As measured, Cu2CdSnSe4 (tetragonal, I-42m) at ambient pressure has a density of 5.78 g/cm³ (calculated from lattice parameters, X-ray). When Cu2CdSnSe4 [P-3m1] (at 5 GPa) is calculated with GGA-PBEsol, the lattice constant a is 3.816 Å, the unit cell dimension c is 14.92 Å, the ρ_calc is 5.947 g/cm3, the mean nearest-neighbour distance is 2.312 Å and the average distance from the Se site to its first coordination shell is 2.189 Å.

When ScNbH2 [Pmmm, No. 47] (uniaxially strained by +1.6% along [100]) is calculated with GGA-PBE, the lattice constant a is 3.118 Å, the b lattice parameter is 3.082 Å, the unit cell dimension c is 4.893 Å, the ρ_calc is 4.940 g/cm3, the mean nearest-neighbour distance is 1.955 Å and the shortest center-to-vertex distance in the Nb coordination polyhedron is 1.934 Å.

When Cs3K3CoO4 [P6_3mc, No. 186] is calculated with PBE+U, the lattice constant a is 9.092 Å and the unit cell dimension c is 7.229 Å.

We ran r2SCAN+D3(BJ) on In2Ga2Se3Te [P3m1] (-2.4% biaxial strain in the (0001) plane) and found that its lattice constant a is 3.872 Å, its unit cell dimension c is 16.99 Å, its ρ_calc is 5.522 g/cm3, its mean nearest-neighbour distance is 2.579 Å, its shortest center-to-vertex distance in the Se coordination polyhedron is 2.499 Å and its maximum first-shell Se–neighbour separation r_max is 2.611 Å.